## VRh on Ge(111)
r²SCAN with HSE06 band edges results
remark: this method failed its lab check
electron barrier: 0.56 eV
hole barrier: 0.09 eV

## MoSSe monolayer (S side down) contacted by PtTe
r²SCAN+rVV10 with HSE06 band edges results
remark: this method failed a lab check: a barrier's change between two contacts, against spectra
electron barrier: 0.572 eV
hole barrier: 1.375 eV

## Al (111) on AlN (11−20)
r²SCAN+rVV10 results
remark: this method failed its lab check
work of separation: 1.73 J/m²
work of adhesion (at most twice the metal's surface energy): 1.73 J/m²
contact angle: 47 degrees

## CuInO2 (01-12) on 4H SiC (10-10)
r²SCAN+rVV10 results
work of separation: 2.53 J/m²
shortest distance across: 1.64 Å
interface dipole: -1.29 eV

## VNi3 on β-Ga2O3(100)
r²SCAN with HSE06 band edges results
remark: this method failed its lab check
electron barrier: 0.31 eV
hole barrier: 3.87 eV

## Bi(0001) on CaO(001) (rock salt structure)
r²SCAN+rVV10 with HSE06 band edges results
electron barrier: 3.82 eV

## BaHfN2 (001) on Mg2Sn (111)
r²SCAN+rVV10 results
work of separation: 1.07 J/m²
shortest distance across: 2.01 Å
interface dipole: -2.66 eV

## Pt (001) on BaO (001)
r²SCAN+rVV10 results
remark: this method failed a lab check: a work of adhesion's change between two substrates
work of separation: 1.53 J/m²
work of adhesion (at most twice the metal's surface energy): 1.53 J/m²
contact angle: 113 degrees

## Pd (001) on Mo2B (101)
r²SCAN+rVV10 results
work of separation: 4.82 J/m²
work of adhesion (at most twice the metal's surface energy): 4.20 J/m²
contact angle: 0 degrees
spacing: 1.81 Å

## ZrNi2Si2 on CdSe(0001)
r²SCAN with HSE06 band edges results
remark: this method failed its lab check
electron barrier: -0.46 eV
hole barrier: 1.87 eV

## 1L-BiTeBr/1L-ZrS2
r²SCAN+rVV10 results
binding energy: 10.98 meV/Å²
spacing: 3.325 Å
interface dipole: -0.059 eV

## Ag (001) on diamond-type C (110)
r²SCAN+rVV10 results
remark: this method failed its lab check
work of separation: 1.97 J/m²
work of adhesion (at most twice the metal's surface energy): 1.97 J/m²
contact angle: 59 degrees
expt.: Ag on C (graphite): work of adhesion 0.255 J/m² (1253 K, liquid metal, wetting angle)

## amorphous Ge0.8Si0.2O2 on 4H-SiC
dielectric-dependent PBE0 results
remark: a learned potential made the glass
theoretical insulator gap: 7.137 eV

## 1L-WSSe/1L-MoO3
HSE06 with r²SCAN's spin-orbit shift results
remark: unreliable, as it has next to no gap
theoretical lower sheet's gap: 3.037 eV
theoretical upper sheet's gap: 1.904 eV

## junction between Mg0.8125Cd0.1875S and Ge, coherently strained to (110)-oriented Ge
HSE06+SOC results
hole barrier from the first layer into the second: -2.876 eV
theoretical first layer's gap: 3.899 eV
theoretical second layer's gap: 0.716 eV

## NbSb2 (001) on SrZnO2 (100)
r²SCAN+rVV10 results
shortest distance across: 1.81 Å
interface dipole: 0.90 eV

## GaN–a-Sc0.6Zr0.4O1.7 interface
dielectric-dependent PBE0 results
remark: a learned potential made the glass
theoretical insulator gap: 5.635 eV

## Ag(001) on Zr-ended Zr2SnC(0001) (211 MAX structure)
r²SCAN+rVV10 results
work of separation: 3.26 J/m²
work of adhesion (at most twice the metal's surface energy): 2.59 J/m²
contact angle: 0 degrees
spacing: 2.41 Å

## BaZrO3 (110) on Ni (110)
r²SCAN+rVV10 results
remark: an idealized interface; this method failed its lab check
inverse interface capacitance with frozen ions: -1.7 m²/F
added equivalent oxide thickness with frozen ions: -0.6 Å

## cubic HfO2 (110) (distorted by relaxation) on TiN (100)
r²SCAN+rVV10 results
remark: an idealized interface; this method failed its lab check
inverse interface capacitance with frozen ions: 2.2 m²/F
added equivalent oxide thickness with frozen ions: 0.8 Å

## NiAl (110) on CaTiO3 (001)
r²SCAN+rVV10 results
spacing: 2.41 Å

## crystalline Au on amorphous ZrO2
DFT (r2SCAN) results
remark: a learned potential made the glass
work function of the parted electrode: 5.264 eV
unrelaxed work of separation: 0.383 J/m²

## LaAl0.75In0.25O3/Sr0.5Ca0.5Hf0.5Ti0.5O3 on GdScO3(001)
a dielectric-dependent hybrid+SOC results
hole barrier from the first layer into the second: 0.252 eV
theoretical first layer's gap: 6.245 eV
theoretical second layer's gap: 4.823 eV

## WN (0001) on HfO2 (011) (Pbca)
r²SCAN+rVV10 results
remark: this method failed a lab check: work of separation
work of separation: 2.17 J/m²